Cu$_{2}$GeSb$_{2}$SiZr$_{2}$ [P$\bar{4}$m2], neutral V$_\text{Si}$ center, 32-atom host supercell / DFT-PBEsol / density of states N(E) averaged over approximately E$_{F}$ ± 0.4 eV: 0.258 states/eV per atom
AgSc$_{2}$Zr$_{2}$ [I4/mmm], (110) slab, d$_{slab}$ = 6.7 Å / r2SCAN+D3(BJ) / surface energy per unit area: 1.6 J m-2
In$_{2}$Se$_{6}$Ta$_{3}$ [C2] / DFT-PBEsol / unit cell dimension a: 10.31 angstrom / unit-cell edge length b: 5.955 angstrom / length of lattice vector c: 8.895 angstrom
Sr4Pt2Au [R-3m], (0001) surface, 8.5 Å film / SCAN+rVV10 / theoretical bandgap energy: 0.0 eV
AuS$_{2}$Tl [P4/mbm], Ag$_\text{Au}$ center, substituted fraction x = 1/8 / DFT (r2SCAN) / substitution energy: 0.6 eV
AgPd$_{2}$Sb [Fm$\bar{3}$m], (110) slab, d$_{slab}$ = 4.6 Å / DFT (r2SCAN) / E$_{vac}$ − E$_{F}$: 4.4 eV
Co$_{2}$CuO$_{4}$ spinel, neutral V$_\text{Co}$ center, 28-atom host supercell / DFT (r2SCAN) / average displacement of first-nearest-neighbor atoms away from the defect site: 0.177 angstrom / maximum host-atom displacement Δr$_{max}$: 0.234 angstrom
Cs$_{2}$Rh$_{2}$SSe$_{3}$ [Cm] / DFT (r2SCAN) (remark: doubtful) / m$_{e}$*: 0.36 m₀